Calculated properties

first-order saddle point on the gas-phase protolysis pathway from PtF$_{6}$ + HBr to PtBrF$_{5}$ + HF, triplet path, step 2 of 2 by ωB97X-D3(BJ) => d(Pt–F) for the bond broken by the reaction 2.50 Å, Mayer bond order for the platinum–fluorine bond that undergoes cleavage in the reaction 0.17, d(H–Br) for the bond broken by the reaction 3.83 Å, Mayer bond order for the hydrogen–bromine bond that undergoes cleavage in the reaction 0.00, r_Pt–Br (bond formed during the reaction) 3.15 Å, MBO of the Pt–Br bond that forms in the reaction 0.20
protonolysis reaction Pt(NH$_{2}$)F$_{5}$(g) + NH$_{3}$(g) → Pt(NH$_{2}$)$_{2}$F$_{4}$(g) + HF(g) by ωB97X-D3(BJ) => reacting Pt-F bond length in reactant 1 1.88 Å, MBO(Pt–F) for the reacting bond in the first reactant 0.78, q$_{Hirshfeld}$(Pt) in the first reactant 0.90 e, r(H-N) for the reacting bond of reactant 2 1.01 Å, Mayer bond order (MBO) of the reactive H–N bond in the second reactant 1.00
PtF$_{6}$ + SiH$_{2}$Cl$_{2}$ → PtHF$_{5}$ + SiHCl$_{2}$F (gas-phase ligand exchange) by ωB97X-D3(BJ) => reacting Pt-F bond length in reactant 1 1.82 Å, MBO(Pt–F) for the reacting bond in the first reactant 0.93, q$_{Hirshfeld}$(Pt) in the first reactant 1.05 e, r(Si-H) for the reacting bond of reactant 2 1.47 Å, Mayer bond order (MBO) of the reactive Si–H bond in the second reactant 0.94, Hirshfeld charge on Si in the second reactant 0.35 e
gas-phase product complex Pt((CH$_{3}$)$_{3}$CNH)F$_{5}$·HF from the protonolysis PtF$_{6}$ + (CH$_{3}$)$_{3}$CNH$_{2}$, triplet by ωB97X-D3(BJ) => d(Pt–F) for the bond broken by the reaction 3.62 Å, Mayer bond order for the platinum–fluorine bond that undergoes cleavage in the reaction 0.00, d(H–N) for the bond broken by the reaction 2.77 Å, Mayer bond order for the hydrogen–nitrogen bond that undergoes cleavage in the reaction 0.00, r_Pt–N (bond formed during the reaction) 2.00 Å, MBO of the Pt–N bond that forms in the reaction 0.71